DFT results

β-Si3N4 (P63/m), B on Si's site next to C on Si's site, net spin 1 μB at charge 0 and 0 μB at charge -1, in a metastable form at charge 0 by r2SCAN (remark: the pair isn't bound at some charges; this method missed its lab check) → acceptor level (0/-1) above Ev 0.38 eV, acceptor level (0/-1) below Ec 4.60 eV
c-Si, Fe interstitial adjacent to a substitutional In dopant, total magnetic moment 4 μB for q = +1 and 3 μB for q = 0 by DD-r²SCAN → donor level (+1/0) above Ev 0.11 eV, donor level (+1/0) below Ec 1.04 eV
MgO (Fm-3m), C atom occupying an O lattice site, total magnetic moment 2 μB for q = 0 and 1 μB for q = -1 by r2SCAN (remark: this method missed its lab check) → acceptor level (0/-1) above Ev 3.03 eV, acceptor level (0/-1) below Ec 2.67 eV
alpha-Al2O3, Mg atom occupying an Al lattice site adjacent to a Hf atom occupying an Al lattice site, lowest formation energy configuration for each q by DD-r²SCAN (remark: its two charges lie on unlike sites or axes; not checked against measurements) → acceptor level (0/-1) above Ev 8.31 eV, pressure derivative of the (0/-1) level position above the valence-band maximum 13 meV/GPa, d(EC − ET)/dp, 0/-1 level 37 meV/GPa
cubic Y2O3 (Ia-3), Ti on Y's site, in its lowest form at each charge by HSE06 (remark: not checked against measurements) → acceptor level (0/-1) above Ev 5.28 eV, pressure derivative of the (0/-1) level position above the valence-band maximum 45 meV/GPa, d(EC − ET)/dp, 0/-1 level -16 meV/GPa
Zn4SeS3 (P-43m), Pd atom occupying a Zn lattice site, atomically ordered alloy by HSE06 (remark: less sure for a partly filled d or f shell; the host's gap may be too narrow) → donor level (+1/0) above Ev 0.41 eV, donor level (+1/0) below Ec 2.62 eV, acceptor level (0/-1) above Ev 1.46 eV, acceptor level (0/-1) below Ec 1.58 eV
baddeleyite-type HfO2, Ta atom occupying a Hf lattice site adjacent to a N atom occupying an O lattice site, on O bonded to 4 Hf at 2.20 Å on average, magnetization 1 μB per cell at charge -1 and 2 μB per cell at charge -2 by r2SCAN (remark: the pair isn't bound at some charges; one charge would lose its carrier to a band; this method missed its lab check) → double acceptor level (-1/-2) above Ev 4.68 eV, double acceptor level (-1/-2) below Ec -0.09 eV
zinc-blende InP, Ir atom occupying an In lattice site, lowest formation energy configuration for each q by DD-r²SCAN (remark: the spin is unsure) → acceptor level (0/-1) above Ev 1.05 eV, pressure derivative of the (0/-1) level position above the valence-band maximum 7 meV/GPa, d(EC − ET)/dp, 0/-1 level 81 meV/GPa
galena (PbS) (Fm-3m), Br on S's site by r²SCAN+rVV10 with HSE06 band edges + a hydrogenic model with r²SCAN's band mass (remark: spin-orbit coupling matters here, and is left out; this method missed its lab check) → donor level (+1/0) above Ev 0.80 eV, donor level (+1/0) below Ec 0.00 eV
Al7InN8 (Cm), vanadium atom occupying an Al lattice site, chemically ordered alloy, 4b site, 4 N neighbors, mean bond length 1.90 Å by DD-RSH-CAM (remark: less sure for a partly filled d or f shell; this method missed its lab check) → double donor level (+2/+1) above Ev 1.19 eV, double donor level (+2/+1) below Ec 4.03 eV, donor level (+1/0) above Ev 2.17 eV, donor level (+1/0) below Ec 3.05 eV, acceptor level (0/-1) above Ev 4.77 eV, acceptor level (0/-1) below Ec 0.45 eV
beta-Ga2O3 (C2/m), S atom occupying an O lattice site adjacent to a Fe atom occupying a Ga lattice site, lowest formation energy configuration for each q by r2SCAN (remark: not checked against measurements) → transition level (+2/0) above Ev 0.70 eV, pressure derivative of the (+2/0) level position above the valence-band maximum 3 meV/GPa, d(EC − ET)/dp, +2/0 level 42 meV/GPa
ZrHfO4 (Pc), vacant O site adjacent to a Sc atom occupying a Hf lattice site, ordered alloy, lowest-energy configuration for each charge state by HSE06 (remark: not checked against measurements) → donor level (+1/0) above Ev 4.08 eV, pressure derivative of the (+1/0) level position above the valence-band maximum -6 meV/GPa, d(EC − ET)/dp, +1/0 level 17 meV/GPa
Ga3AlP4 (P-43m), Au on Ga's site, an ordered alloy by DD-RSH-CAM (remark: spin-orbit coupling matters here, and is left out; less sure for a partly filled d or f shell) → donor level (+1/0) above Ev 0.18 eV, donor level (+1/0) below Ec 2.19 eV, acceptor level (0/-1) above Ev 0.76 eV, acceptor level (0/-1) below Ec 1.61 eV, double acceptor level (-1/-2) above Ev 1.25 eV, double acceptor level (-1/-2) below Ec 1.13 eV
additional tungsten atom in the amorphous HfAl2O5 matrix, mean over the most stable site of each cell by PBEsol on r²SCAN geometries (remark: not checked against measurements; a learned potential made the glass) → transition level (+5/+4) above Ev 1.22 eV, transition level (+4/+3) above Ev 2.42 eV, triple donor level (+3/+2) above Ev 2.69 eV, transition level (+2/0) above Ev 2.80 eV
cubic GaP, Ag atom occupying a Ga lattice site, total magnetic moment 1 μB for q = -1 and 0 μB for q = -2 by DD-r²SCAN → double acceptor level (-1/-2) above Ev 0.90 eV, double acceptor level (-1/-2) below Ec 1.46 eV
zinc-blende GaAs, Pt atom occupying a Ga lattice site, lowest formation energy configuration for each q by HSE06 (remark: the spin is unsure) → donor level (+1/0) above Ev 0.20 eV, pressure derivative of the (+1/0) level position above the valence-band maximum 4 meV/GPa, d(EC − ET)/dp, +1/0 level 113 meV/GPa
tetragonal SrTiO3 (I4/mcm), Mn on Ti's site, net spin 4 μB at charge -1 and 5 μB at charge -2 by r2SCAN (remark: one charge would lose its carrier to a band; depends on the cell's size; may include a distortion of the host itself; this method missed its lab check) → double acceptor level (-1/-2) above Ev 2.37 eV, double acceptor level (-1/-2) below Ec -0.07 eV
Al2SbAs (P-4m2), Si on Sb's site, an ordered alloy by r²SCAN+rVV10 with HSE06 band edges (remark: spin-orbit coupling matters here, and is left out; may be too deep; only probably shallow; this method missed its lab check) → acceptor level (0/-1) above Ev 0.11 eV, acceptor level (0/-1) below Ec 1.22 eV
Zn3MgSe4 (P-43m), As atom occupying a Se lattice site, atomically ordered alloy by r²SCAN with HSE06 band edges (remark: the host's gap may be too narrow; this method missed its lab check) → acceptor level (0/-1) above Ev 0.97 eV, acceptor level (0/-1) below Ec 1.67 eV
C (Fd-3m), Mg on C's site next to a vacancy of C, net spin 0 μB at charge 0 and 1 μB at charge -1, in a metastable form at charge -1 by HISS (remark: may be a broken-symmetry spin state; this method missed its lab check) → acceptor level (0/-1) above Ev 2.74 eV, acceptor level (0/-1) below Ec 3.28 eV
zinc-blende SiGe (F-43m), interstitial H next to interstitial O, an ordered alloy, net spin 0 μB at charge +1 and 1 μB at charge 0, in a metastable form at charge 0 by HSE06 (remark: one charge is never the lowest (negative U); one charge would lose its carrier to a band; depends on the cell's size) → donor level (+1/0) above Ev 1.10 eV, donor level (+1/0) below Ec 0.00 eV
vacancy of Sn beside an adatom of H in free-standing monolayer 1T-SnS2 by rev-vdW-DF2 (remark: such values missed their lab check) → double acceptor level (-1/-2) above Ev 2.46 eV, double acceptor level (-1/-2) below Ec -0.97 eV, defect level ε(-1/-2) with respect to the vacuum level -4.49 eV
Zn2SnO4 (P4122), As on Zn's site, on the 4a site with 6 O neighbours at a mean 2.13 Å by HSE06 (remark: the host's gap may be too narrow) → transition level (+3/+1) above Ev 2.20 eV, transition level (+3/+1) below Ec 1.11 eV
BN (F-43m), Ti on B's site, net spin 0 μB at charge +1 and 1 μB at charge 0 by r2SCAN (remark: this method missed its lab check) → donor level (+1/0) above Ev 2.91 eV, donor level (+1/0) below Ec 2.08 eV